First-principles data

hybrid DFT (HSE06) predicts that Y on Si's site in β-Si3N4 [P63/m] (charge +1, spin 1, about Cs symmetry, nucleus: N with 3 Si at 1.73 to 1.75 Å, 2.59 Å from the atom with the most spin) has a p-projected spin magnetization within the atom's PAW sphere of 0.081 electrons. hybrid DFT (HSE06) predicts that v_O in ordered Hf0.5Zr0.5O2 [No. 7] (polar orthorhombic phase, Hf and Zr in alternate (001) planes, charge +1, spin 1/2, on the O site with 1 Hf and 2 Zr at a mean 2.11 Å, about C1 symmetry, nucleus: O with 2 Zr at 2.06 to 2.13 Å and 1 Hf at 2.15 Å, 2.13 Å from the atom with the most spin) has a p-projected spin magnetization within the atom's PAW sphere of 0.013 electrons. hybrid DFT (HSE06) gives Si_Hf-N_O in baddeleyite-type hafnia (charge +2, spin 1/2, on the O site with 3 Hf at a mean 2.08 Å, about C1 symmetry, nucleus: O with 1 Si at 1.71 Å and 2 Hf at 2.15 to 2.19 Å, 2.38 Å from the atom with the most spin) a p-projected spin magnetization within the atom's PAW sphere of 0.031 electrons. hybrid DFT (HSE06) gives P_Si-As_Si in α-quartz silicon dioxide (charge +1, spin 1/2, about C1 symmetry, nucleus: O with 1 Si at 1.65 Å and 1 As at 1.78 Å, 1.78 Å from the atom with the most spin) (remark: this charge is never the stable one) a p-projected spin magnetization within the atom's PAW sphere of 0.205 electrons.